Simulation summary

r2SCAN+SOC gives Fr3ScF6 (space group I4/m, no. 87) a ΔHf of -3.5 eV atom⁻¹.
TPSS predicts that PdAu7 (space group Fm-3m, no. 225) has a ΔHf of 0.0 eV atom⁻¹.
DFT (PBEsol) predicts that Mg2CdSn2Te5 (space group R3m, no. 160) has a ΔHf of -0.4 eV atom⁻¹.
LAK gives WMoRu4Ag2 (space group Amm2) (remark: doubtful: it includes the strain energy of another functional's geometry) a ΔHf of 0.4 eV atom⁻¹.